First-principles data

When Pt2GeO6 (C2/m) is calculated with r2SCAN+rVV10, the ⟨d$_{NN}$⟩ (Pt site, 6-fold coordination) is 2.017 angstrom.